Calculated properties

Task: estimate the BEEF-vdW result for tetragonal TiSiC2 [No. 115] (P = 1.5 GPa).
Answer: mean atomic volume 11.8 Å3/atom

Q: What does evGW0@PBEsol give for CsMgRhCl6 [P312]?
A: The calculated minimum direct energy gap is 4.501 eV.

Task: estimate the B3LYP result for cubic TiOsTe [No. 216].
Answer: calculated band gap E_g 1.71 eV

Task: estimate the DFT (r2SCAN) result for orthorhombic AgSn4 [No. 68] (remark: doubtful).
Answer: density of states N(E) averaged over approximately E_F ± 0.2 eV 0.449 states/eV per atom

Task: estimate the WC result for Zr2PdAu [Fm-3m].
Answer: density of states N(E) averaged over approximately E_F ± 0.2 eV 1.153 states/eV per atom and average band velocity magnitude at E_F 4.005 10⁵ m/s

Q: What does DFT (LDA) give for rhombohedral Sc2SbTe [No. 160]?
A: The lowest q = 0 optical phonon frequency ν_opt (minus sign if imaginary) is 112.2 cm⁻¹.

Task: estimate the PBE0 result for rhombohedral Ba4N2HCl [No. 166] (fixed Sr4N2HCl cell).
Answer: calculated minimum direct energy gap 2.173 eV

Q: What does PET-OMat-S+D3(BJ) (machine-learned potential) give for monoclinic ordered GaInTe2.5Se0.5 [No. 8]?
A: The lowest q = 0 optical phonon frequency ν_opt (minus sign if imaginary) is 23.27 cm⁻¹.

Task: estimate the DFT-PBEsol result for wurtzite-derived Zn2PN3 (biaxially strained by +1% in the (010) plane).
Answer: ε(0) 11.1

Q: What does DFT (r2SCAN) give for monoclinic ordered Cd0.25Hg0.25Zn0.5S [No. 8] (-0.75% strain applied along the [010] axis)?
A: The maximum first-shell S–neighbour separation r_max is 2.552 Å and the avg. transverse strain ε_T is 0.238 %.

Q: What does PET-OMAD-S (machine-learned potential) give for cubic AgGeSb [No. 198]?
A: The ΔE_f is 0.20 eV atom⁻¹.

Task: estimate the r2SCAN+D3(BJ) result for rhombohedral C5N4 [No. 161].
Answer: ΔE_f 0.69 eV atom⁻¹

Q: What does BLYP give for rhombohedral MgBi2HfO6 [No. 146] ([11-20], [0001] shear strain component = +4.5%)?
A: The calculated band gap E_g is 3.28 eV.

Q: What does hybrid DFT (HSE06) give for tetragonal Hf5Pd [No. 123]?
A: The density of states N(E) averaged over approximately E_F ± 0.2 eV is 0.722 states/eV per atom, the G_VRH is 60.07 GPa, the aggregate Young's modulus Y (VRH) is 153.7 GPa, the stiffness matrix element C11 is 213.5 GPa, the stiffness matrix element C12 is 51.22 GPa and the stiffness matrix element C13 is 88.46 GPa.

Q: What does hybrid DFT (HSE06) give for Cs2AuBr [Fm-3m]?
A: The calculated minimum direct energy gap is 3.751 eV.

Task: estimate the DFT-PBEsol result for hexagonal LaIr3Zn2 [No. 191].
Answer: (ρλ)_ab 15.84 10⁻¹⁶ Ω m², product of resistivity and electron mean free path along the c direction 7.344 10⁻¹⁶ Ω m², polycrystalline Poisson's ratio ν (Hill average) 0.318, longitudinal wave velocity of the polycrystalline aggregate 4.561 km/s, S-wave velocity of the polycrystalline material 2.358 km/s and elastic Debye temperature θ_D 305.1 K